Simulation summary

an unsupported (001) nanosheet comprising 6 cationic layers of t-ZrO₂ (P42/nmc) (indices based on a 3.6 × 3.6 × 5.2 Å unit cell, +3% in-plane biaxial strain, no adsorbates, symmetry imposed) was studied in r2SCAN+rVV10 (remark: not checked against measurements), where its in-plane stress along the cell's 5.24 Å edge (of the equally strained bulk crystal, positive if tensile) equals 15.95 GPa, its in-plane stress perpendicular to the cell's 5.24 Å edge (of the equally strained bulk crystal, positive if tensile) equals 15.95 GPa and its in-plane shear stress magnitude along the cell's 5.24 Å edge (of the equally strained bulk crystal) equals 0.02 GPa.